gaseous FeI2(CO)2⁺, quartet, rearranged, cation of: dicarbonyldiiodoiron
functional: ωB97X-D3(BJ)
shortest d(Fe–I): 2.491 Å
shortest d(Fe–C): 2.139 Å